First-principles data

Within r2SCAN+rVV10, HfO2 with the monoclinic P21/c structure and 6.25% cationic substitution by Ce (in-plane lattice fixed to the polar phase's (111) plane at +1% biaxial strain, most stable orientation of this phase, one Hf30Ce2O64 special quasirandom structure) (remark: the monoclinic phase is strongly distorted) is found to have a Ce effective coordination number of 6.3, a mean bond distance of Ce to its bonded neighbours of 2.262 Å, a Hf effective coordination number of 6.1, a mean bond distance of Hf to its bonded neighbours of 2.112 Å, an O effective coordination number of 3.1 and a mean bond distance of O to its bonded neighbours of 2.121 Å.